Simulation summary

indium gallium zinc oxide (ZnInGaO4) (R3m), point defect Pt_Ga / DFT-r2SCAN / net atomic charge of Pt from Bader analysis, defect charge state +2 1.60 e / net atomic charge of Pt from Bader analysis, defect charge state +1 1.50 e / net atomic charge of Pt from Bader analysis, defect charge state 0 1.23 e / net atomic charge of Pt from Bader analysis, defect charge state -1 0.84 e
cubic yttria, point defect Pt_Y, 24d site, 6-fold O coordination, mean distance 2.28 Å / DFT-r2SCAN / net atomic charge of Pt from Bader analysis, defect charge state +3 1.92 e / net atomic charge of Pt from Bader analysis, defect charge state +2 1.74 e / net atomic charge of Pt from Bader analysis, defect charge state +1 1.52 e / net atomic charge of Pt from Bader analysis, defect charge state 0 1.18 e / net atomic charge of Pt from Bader analysis, defect charge state -1 0.73 e / net atomic charge of Pt from Bader analysis, defect charge state -3 -0.21 e
zinc blende gallium arsenide, point defect Pt_i / DFT-r2SCAN / net atomic charge of Pt from Bader analysis, defect charge state +1 -0.59 e / net atomic charge of Pt from Bader analysis, defect charge state 0 -0.63 e
2H-MoS2 (P63/mmc), Pt on Mo's site / r2SCAN+rVV10 (remark: this charge state isn't settled) / net atomic charge of Pt from Bader analysis, defect charge state 0 0.21 e
wurtzite GaN (P63mc), Pt on Ga's site / DFT-r2SCAN / net atomic charge of Pt from Bader analysis, defect charge state +3 1.19 e / net atomic charge of Pt from Bader analysis, defect charge state +2 1.04 e / net atomic charge of Pt from Bader analysis, defect charge state +1 0.89 e / net atomic charge of Pt from Bader analysis, defect charge state 0 0.71 e / net atomic charge of Pt from Bader analysis, defect charge state -1 0.41 e / net atomic charge of Pt from Bader analysis, defect charge state -2 0.09 e
beta-silicon carbide, point defect Pt_Si / DFT-r2SCAN (remark: this charge state isn't settled) / net atomic charge of Pt from Bader analysis, defect charge state 0 0.32 e
romarchite (tin monoxide), point defect Pt_i / r2SCAN+rVV10 / net atomic charge of Pt from Bader analysis, defect charge state 0 -1.07 e
monoclinic gallium(III) oxide, point defect Pt_Ga, at the 4i position with 6 O nearest neighbours at 2.00 Å on average / DFT-r2SCAN / net atomic charge of Pt from Bader analysis, defect charge state +2 1.80 e / net atomic charge of Pt from Bader analysis, defect charge state +1 1.66 e
zinc blende indium arsenide (F-43m), point defect Pt_i / r2SCAN+rVV10 / net atomic charge of Pt from Bader analysis, defect charge state +1 -0.57 e / net atomic charge of Pt from Bader analysis, defect charge state 0 -0.63 e
diamond-cubic germanium (Fd-3m), point defect Pt_i / DFT-r2SCAN / net atomic charge of Pt from Bader analysis, defect charge state 0 -0.72 e
cubic cadmium telluride, point defect Pt_Cd / r2SCAN+rVV10 / net atomic charge of Pt from Bader analysis, defect charge state 0 -0.29 e / net atomic charge of Pt from Bader analysis, defect charge state -1 -0.42 e
beta-silicon nitride, point defect Pt_i / DFT-r2SCAN (remark: this charge state isn't settled) / net atomic charge of Pt from Bader analysis, defect charge state +2 0.60 e
h-boron nitride (P6_3/mmc), point defect Pt_i / r2SCAN+rVV10 (remark: this charge state isn't settled) / net atomic charge of Pt from Bader analysis, defect charge state +2 0.62 e
wurtzite ZnO (P63mc), Pt on Zn's site / DFT-r2SCAN (remark: this charge state isn't settled) / net atomic charge of Pt from Bader analysis, defect charge state +2 1.41 e / net atomic charge of Pt from Bader analysis, defect charge state +1 1.14 e